Computed values

- IrI3* dissociation to IrI2* + I* on Si-terminated IrSi(011) (cell axes ordered b < a < c): optB88-vdW//rev-vdW-DF2 (remark: this method puts whole depositions too far uphill) reaction energy (each species adsorbed separately) -0.51 eV
- filled Re3B-type V3PN, J ⟂ [1-10] within the (110) surface plane, single crystal, Fuchs-Sondheimer-type diffuse surfaces with p = 0: r2SCAN + a Boltzmann size-effect model (remark: not checked against measurements; its bulk resistivity comes from a calculation that missed its lab check; the mean free path is too short for Boltzmann transport to be reliable) thin-film resistivity at 295 K (5 nm thick) 59.6 μΩ cm, thin-film resistivity at 295 K (10 nm thick) 55.4 μΩ cm, thin-film resistivity at 295 K (20 nm thick) 53.5 μΩ cm